{"formula": "potassium beryllium arsenide (KBe4As3)", "sg": "P4/mmm", "xc": "GGA-PBEsol", "C13 [GPa]": 20.16, "C33 [GPa]": 71.60, "C44 [GPa]": 22.44, "ν (Hill average)": 0.236, "polycrystalline longitudinal sound velocity [km/s]": 4.938, "transverse elastic wave velocity in the polycrystal [km/s]": 2.902}
{"formula": "PdNiSn2", "sg": "P4/mmm", "xc": "GGA-PBEsol", "C13 [GPa]": 113.1, "C33 [GPa]": 144.1, "C44 [GPa]": 4.86, "isotropically averaged Drude plasma energy [eV]": 6.483, "Drude plasma frequency for light polarized in the basal plane [eV]": 6.389, "intraband plasma frequency ωp (E ∥ c) [eV]": 6.666}
{"formula": "sodium potassium tantalum sulfide (NaKTa2S4)", "sg": "P-3m1", "xc": "GGA-PBEsol", "C13 [GPa]": 39.65, "C33 [GPa]": 155.9, "C44 [GPa]": 45.64, "ν (Hill average)": 0.235, "polycrystalline longitudinal sound velocity [km/s]": 5.001, "transverse elastic wave velocity in the polycrystal [km/s]": 2.942}
{"formula": "zirconium aluminum silicide (ZrAl2Si)", "sg": "I4/mmm", "xc": "HSE", "C13 [GPa]": 46.15, "C33 [GPa]": 224.0, "C44 [GPa]": 74.71, "ν (Hill average)": 0.215, "polycrystalline longitudinal sound velocity [km/s]": 7.315, "transverse elastic wave velocity in the polycrystal [km/s]": 4.406}
{"formula": "Y-Ir-Sn compound YIr2Sn", "sg": "I4/mmm", "xc": "GGA-PBEsol", "C13 [GPa]": 132.8, "C33 [GPa]": 277.6, "C44 [GPa]": 80.08, "ν (Hill average)": 0.311, "polycrystalline longitudinal sound velocity [km/s]": 4.497, "transverse elastic wave velocity in the polycrystal [km/s]": 2.354}
{"formula": "SnGeHfO6", "sg": "P312", "xc": "GGA-PBEsol", "C13 [GPa]": 137.5, "C33 [GPa]": 254.7, "C44 [GPa]": 113.4, "ν (Hill average)": 0.284, "polycrystalline longitudinal sound velocity [km/s]": 6.582, "transverse elastic wave velocity in the polycrystal [km/s]": 3.612}
{"formula": "magnesium cadmium zinc selenide (MgCd2ZnSe4)", "sg": "R3m", "xc": "HSE03", "C13 [GPa]": 33.96, "C33 [GPa]": 89.25, "C44 [GPa]": 15.88, "ν (Hill average)": 0.339, "polycrystalline longitudinal sound velocity [km/s]": 3.952, "transverse elastic wave velocity in the polycrystal [km/s]": 1.950}
{"formula": "ordered Ga0.2Al0.8P", "sg": "I-4m2", "xc": "GGA-PBEsol", "C13 [GPa]": 65.19, "C33 [GPa]": 128.7, "C44 [GPa]": 60.91, "ν (Hill average)": 0.270, "empirically estimated Vickers hardness [GPa]": 7.114, "polycrystalline longitudinal sound velocity [km/s]": 7.428}
{"formula": "BaAg2SiSe4", "sg": "I-42m", "xc": "HISS", "C13 [GPa]": 33.63, "C33 [GPa]": 46.27, "C44 [GPa]": 18.17, "ν (Hill average)": 0.338, "polycrystalline longitudinal sound velocity [km/s]": 3.490, "transverse elastic wave velocity in the polycrystal [km/s]": 1.725}
{"formula": "LaBiO2Te", "sg": "I4mm", "xc": "GGA-PBEsol", "C13 [GPa]": 43.77, "C33 [GPa]": 97.48, "C44 [GPa]": 21.46, "ν (Hill average)": 0.302, "polycrystalline longitudinal sound velocity [km/s]": 3.808, "transverse elastic wave velocity in the polycrystal [km/s]": 2.027}
{"formula": "Al2BP2As", "sg": "I-4m2", "xc": "GGA-PBEsol", "C13 [GPa]": 67.94, "C33 [GPa]": 184.1, "C44 [GPa]": 61.11, "ν (Hill average)": 0.266, "empirically estimated Vickers hardness [GPa]": 8.147, "polycrystalline longitudinal sound velocity [km/s]": 7.372}
{"formula": "LaLuCu2O2Te2", "sg": "P4mm", "xc": "GGA-PBEsol", "C13 [GPa]": 56.72, "C33 [GPa]": 96.66, "C44 [GPa]": 8.46, "ν (Hill average)": 0.373}
{"formula": "La2CCl2", "sg": "P-3m1", "xc": "HSE06+D3(BJ)", "C13 [GPa]": 21.28, "C33 [GPa]": 45.83, "C44 [GPa]": 15.46, "ν (Hill average)": 0.278}
{"formula": "Cd-La-Ag compound CdLaAg2", "sg": "R-3m", "xc": "HSE", "C13 [GPa]": 49.59, "C33 [GPa]": 51.85, "C44 [GPa]": 18.80, "ν (Hill average)": 0.364, "polycrystalline longitudinal sound velocity [km/s]": 3.111, "transverse elastic wave velocity in the polycrystal [km/s]": 1.438}
{"formula": "CdIn2GeO6", "sg": "R-3", "xc": "GGA-PBEsol", "C13 [GPa]": 70.65, "C33 [GPa]": 208.8, "C44 [GPa]": 48.65, "ν (Hill average)": 0.307, "polycrystalline longitudinal sound velocity [km/s]": 5.718, "transverse elastic wave velocity in the polycrystal [km/s]": 3.020}
{"formula": "rubidium cadmium thallium chloride (RbCdTlCl6)", "sg": "P312", "xc": "LDA", "remark": "doubtful: it relaxed to a cell whose proportions differ from the given one's by over 8%", "C13 [GPa]": 13.84, "C33 [GPa]": 11.57, "C44 [GPa]": 8.03, "ν (Hill average)": 0.343, "polycrystalline longitudinal sound velocity [km/s]": 2.527, "transverse elastic wave velocity in the polycrystal [km/s]": 1.236}
{"formula": "AgScS2", "sg": "P-4m2", "xc": "BEEF-vdW", "C13 [GPa]": 44.02, "C33 [GPa]": 54.68, "C44 [GPa]": 10.92, "ν (Hill average)": 0.407, "polycrystalline longitudinal sound velocity [km/s]": 4.210, "transverse elastic wave velocity in the polycrystal [km/s]": 1.664}
{"formula": "BaIrCuZn", "sg": "R3m", "xc": "r²SCAN", "C13 [GPa]": 24.77, "C33 [GPa]": 105.2, "C44 [GPa]": 10.83, "ν (Hill average)": 0.340, "polycrystalline longitudinal sound velocity [km/s]": 3.512, "transverse elastic wave velocity in the polycrystal [km/s]": 1.727}
{"formula": "Nb-Ru-Cu compound Nb2RuCu", "sg": "P4/mmm", "xc": "HISS", "C13 [GPa]": 206.9, "C33 [GPa]": 294.5, "C44 [GPa]": 122.7, "ν (Hill average)": 0.377, "polycrystalline longitudinal sound velocity [km/s]": 5.574, "transverse elastic wave velocity in the polycrystal [km/s]": 2.476}
{"formula": "ZrRh2Cu", "sg": "P4/mmm", "xc": "GGA-PBEsol", "C13 [GPa]": 172.2, "C33 [GPa]": 292.5, "C44 [GPa]": 111.0, "isotropically averaged Drude plasma energy [eV]": 4.287, "Drude plasma frequency for light polarized in the basal plane [eV]": 4.554, "intraband plasma frequency ωp (E ∥ c) [eV]": 3.693}
{"formula": "KHBr2", "sg": "I4/mcm", "xc": "GGA-PBEsol", "C13 [GPa]": 6.63, "C33 [GPa]": 16.97, "C44 [GPa]": 5.20, "ν (Hill average)": 0.269, "polycrystalline longitudinal sound velocity [km/s]": 2.716, "transverse elastic wave velocity in the polycrystal [km/s]": 1.528}
{"formula": "H4SnNI3", "sg": "R3", "xc": "GAM", "C13 [GPa]": 5.83, "C33 [GPa]": 10.09, "C44 [GPa]": 1.69, "ν (Hill average)": 0.374, "polycrystalline longitudinal sound velocity [km/s]": 1.949, "transverse elastic wave velocity in the polycrystal [km/s]": 0.874}
{"formula": "Pt-Ni-Au compound Pt4NiAu", "sg": "P4/mmm", "xc": "GGA-PBEsol", "C13 [GPa]": 216.8, "C33 [GPa]": 288.8, "C44 [GPa]": 80.50, "largest local magnetic moment (spin contribution) [μB]": 0.686, "ν (Hill average)": 0.376, "polycrystalline longitudinal sound velocity [km/s]": 4.172}
{"formula": "Nb-V-Rh compound Nb2VRh", "sg": "P4/mmm", "xc": "GGA-PBEsol", "C13 [GPa]": 169.0, "C33 [GPa]": 319.7, "C44 [GPa]": 46.01, "isotropically averaged Drude plasma energy [eV]": 4.170, "Drude plasma frequency for light polarized in the basal plane [eV]": 4.475, "intraband plasma frequency ωp (E ∥ c) [eV]": 3.480}
{"formula": "CsRb2Au3As2", "sg": "R-3m", "xc": "GGA-PBEsol", "C13 [GPa]": 18.70, "C33 [GPa]": 48.80, "C44 [GPa]": 11.09, "ν (Hill average)": 0.311, "polycrystalline longitudinal sound velocity [km/s]": 2.232, "transverse elastic wave velocity in the polycrystal [km/s]": 1.170}
{"formula": "ScZnAg2", "sg": "P4mm", "xc": "GGA-PBEsol", "C13 [GPa]": 88.89, "C33 [GPa]": 123.7, "C44 [GPa]": 54.78, "isotropically averaged Drude plasma energy [eV]": 4.600, "Drude plasma frequency for light polarized in the basal plane [eV]": 4.614, "intraband plasma frequency ωp (E ∥ c) [eV]": 4.570}
{"formula": "Hf-Ga compound Hf2Ga", "sg": "I4/mmm", "xc": "GGA-PBEsol", "C13 [GPa]": 112.3, "C33 [GPa]": 142.2, "C44 [GPa]": 107.2, "isotropically averaged Drude plasma energy [eV]": 4.319, "Drude plasma frequency for light polarized in the basal plane [eV]": 4.922, "intraband plasma frequency ωp (E ∥ c) [eV]": 2.741}
{"formula": "ordered Si1.5Ge1.5N4", "sg": "R-3m", "xc": "GGA-PBEsol", "C13 [GPa]": 91.81, "C33 [GPa]": 628.6, "C44 [GPa]": 184.1, "ν (Hill average)": 0.195, "empirically estimated Vickers hardness [GPa]": 31.59, "polycrystalline longitudinal sound velocity [km/s]": 10.12}
{"formula": "SrHfP2O8", "sg": "P-3m1", "xc": "GGA-PBEsol", "C13 [GPa]": 30.65, "C33 [GPa]": 94.18, "C44 [GPa]": 48.84, "ν (Hill average)": 0.256, "polycrystalline longitudinal sound velocity [km/s]": 5.460, "transverse elastic wave velocity in the polycrystal [km/s]": 3.128}
{"formula": "Mg2Hg2SeTe3", "sg": "P-4m2", "xc": "GGA-PBEsol", "C13 [GPa]": 35.40, "C33 [GPa]": 49.30, "C44 [GPa]": 16.44, "ν (Hill average)": 0.362, "polycrystalline longitudinal sound velocity [km/s]": 3.128, "transverse elastic wave velocity in the polycrystal [km/s]": 1.456}
{"formula": "sodium cadmium selenide (Na2CdSe2)", "sg": "P3m1", "xc": "GGA-PBEsol", "C13 [GPa]": 17.53, "C33 [GPa]": 34.19, "C44 [GPa]": 14.79, "ν (Hill average)": 0.291, "polycrystalline longitudinal sound velocity [km/s]": 3.367, "transverse elastic wave velocity in the polycrystal [km/s]": 1.828}
{"formula": "Mg5ZnS2Te4", "sg": "P3m1", "xc": "GGA-PBEsol", "C13 [GPa]": 28.29, "C33 [GPa]": 74.97, "C44 [GPa]": 10.72, "ν (Hill average)": 0.349, "polycrystalline longitudinal sound velocity [km/s]": 4.100, "transverse elastic wave velocity in the polycrystal [km/s]": 1.972}